{"compound": "amorphous In-Ga-Zn-O (In:Ga:Zn = 4:1:1)", "system": "non-defective cell, melt-quench realization 6", "method": "HSE06 ΔSCF on r²SCAN geometries", "remark": "such values missed their lab check; a learned potential made the glass", "change in the average core-level separation E_b(O 1s) − E_b(In 3d) compared with the In2O3 crystal [eV]": 0.00, "change in mean [BE(O 1s) − BE(Ga 2p)] vs. crystalline β-Ga2O3 [eV]": -0.46, "change in the average core-level separation E_b(O 1s) − E_b(Zn 2p) compared with the ZnO crystal [eV]": -0.44}
{"compound": "amorphous indium-zinc oxide (2:1 In:Zn)", "system": "non-defective cell, melt-quench realization 4", "method": "HSE06 ΔSCF on r²SCAN geometries", "remark": "such values missed their lab check; a learned potential made the glass", "change in the average core-level separation E_b(O 1s) − E_b(In 3d) compared with the In2O3 crystal [eV]": -0.18, "change in the average core-level separation E_b(O 1s) − E_b(Zn 2p) compared with the ZnO crystal [eV]": -0.49}
{"compound": "amorphous indium-zinc oxide (5:1 In:Zn)", "system": "non-defective cell, melt-quench realization 4", "method": "r²SCAN ΔSCF", "remark": "such values missed their lab check; a learned potential made the glass", "change in the average core-level separation E_b(O 1s) − E_b(In 3d) compared with the In2O3 crystal [eV]": -0.19, "change in the average core-level separation E_b(O 1s) − E_b(Zn 2p) compared with the ZnO crystal [eV]": -0.54}
{"compound": "amorphous In-Ga-Zn oxide (In:Ga:Zn = 3:1:1)", "system": "defect-free, quenched sample 5", "method": "r²SCAN ΔSCF", "remark": "such values missed their lab check; a learned potential made the glass", "change in the average core-level separation E_b(O 1s) − E_b(In 3d) compared with the In2O3 crystal [eV]": 0.05, "change in mean [BE(O 1s) − BE(Ga 2p)] vs. crystalline β-Ga2O3 [eV]": -0.40, "change in the average core-level separation E_b(O 1s) − E_b(Zn 2p) compared with the ZnO crystal [eV]": -0.52}
{"compound": "amorphous In-Ga oxide (In:Ga = 1:2)", "system": "defect-free, quenched sample 6", "method": "LAK ΔSCF on r²SCAN geometries", "remark": "such values missed their lab check; a learned potential made the glass", "change in the average core-level separation E_b(O 1s) − E_b(In 3d) compared with the In2O3 crystal [eV]": 0.32, "change in mean [BE(O 1s) − BE(Ga 2p)] vs. crystalline β-Ga2O3 [eV]": -0.16}
{"compound": "amorphous indium-zinc oxide (1:2 In:Zn)", "system": "in the absence of defects", "method": "HSE06 ΔSCF on r²SCAN geometries", "remark": "such values missed their lab check; a learned potential made the glass", "shift in mean E_B(O 1s) − E_B(In 3d) with respect to crystalline In2O3, mean over 7 quenched samples [eV]": -0.05, "change in the mean O 1s − In 3d binding-energy difference relative to crystalline In2O3, lowest of 7 quenched samples [eV]": -0.14, "change in the mean O 1s − In 3d binding-energy difference relative to crystalline In2O3, highest of 7 quenched samples [eV]": 0.02, "run-to-run scatter (1σ, 7 melt-quench runs) of the change in average ΔE_B(O 1s − In 3d) [eV]": 0.06, "shift in mean E_B(O 1s) − E_B(Zn 2p) with respect to crystalline ZnO, mean over 7 quenched samples [eV]": -0.48, "change in the mean O 1s − Zn 2p binding-energy difference relative to crystalline ZnO, lowest of 7 quenched samples [eV]": -0.60}